{"formula": "AlMoSiN", "sg": "P63mc", "xc": "HISS", "calculated electronic band gap [eV]": 0.00}